Ti₂GeO₆ [Pnnm, no. 58]
functional: HSE06
calculated least direct gap: 3.27 eV
calculated band gap with spin-orbit coupling: 3.27 eV

In3Sn3RuSi2AsO8 [R3m]
functional: r2SCANh
calculated least direct gap: 2.54 eV
calculated band gap with spin-orbit coupling: 2.52 eV
density: 6.38 g/cm³
energy above competing phases: 232 meV/atom

SnTa₂MoSe₃S₃ [P6₃, no. 173]
functional: HSE06
calculated least direct gap: 1.22 eV

K₃SmI₆ (potassium samarium iodide) [P2₁/c, no. 14]
functional: HSE06
remark: 4f levels left out
calculated least direct gap: 4.37 eV

Cs₄Hg₃ZnIn₂Al₂Te₁₂ [C2/c, no. 15]
functional: HSE06
calculated least direct gap: 1.90 eV

BaCaTaN3 [C2/c]
functional: HSE06
calculated least direct gap: 2.65 eV

ZrNH [F-43m, no. 216]
functional: r²SCAN
calculated least direct gap: 2.26 eV

CmVO₄ [I4₁/a, no. 88]
functional: r2SCAN+U
calculated least direct gap: 3.00 eV

BiInO3 [Pbam], no spin
functional: r2SCANh
calculated least direct gap: 3.92 eV
density: 8.70 g/cm³

Na₃GaF₆ (sodium gallium fluoride) [Ia-3, no. 206]
functional: HSE06
calculated least direct gap: 8.02 eV
density: 3.16 g/cm³
energy above competing phases: 20 meV/atom

Cs2MgHfO4 [I-4]
functional: PBE0
calculated least direct gap: 5.84 eV
density: 5.42 g/cm³
energy above competing phases: 58 meV/atom

α-GeTe [R3m]
functional: HSE06
calculated least direct gap: 0.97 eV